First-principles data

A germanium substitutional on aluminum (site 4 of 7) in AgAl$_{7}$Pt$_{5}$Ru$_{2}$ [Cm] (1 out of 21) was studied in PET-MAD-S 1.6 (machine-learned potential), where its substitution energy equals 0.61 eV. An aluminum substitutional on silicon (next to 3 Mo, 5 Si and 2 W) in Ge$_{2}$MoSi$_{6}$W$_{3}$ [C2/m] (1 out of 18) was studied in r2SCAN meta-GGA, where its substitution energy equals -0.06 eV. A bismuth substitutional on tin in Mg$_{6}$Sn$_{2}$Sr [P4/mmm] (1 out of 8) was studied in vdW-DF2 (remark: doubtful: it includes the strain energy of another functional's geometry), where its substitution energy equals -0.09 eV. Within optPBE-vdW, a lutetium substitutional on strontium in LiPSr [P-6m2] (1 out of 8) (remark: doubtful: it includes the strain energy of another functional's geometry) is found to have a substitution energy of 0.77 eV.